When Cu22BeAl4 (F-43m) is calculated with DFT (r2SCAN), the formation energy per atom is -0.07 eV atom⁻¹.
When Sb4 Sc3 Sr3 (C2/m) is calculated with DFT (r2SCAN), the atomic volume is 30.7 Å³/atom.
When Ag2 Ca1 O4 V1 (P-1) is calculated with r2SCAN+U, the volumetric mass density is 5.63 g/cm^3, the E_hull (compound itself excluded from the hull) is 24 meV per atom and the Fermi-level density of states is 0.04 per eV per atom.
When Be1 Mg1 Te2 (I-42d) is calculated with r2SCANh, the atomic volume is 27.7 Å³/atom.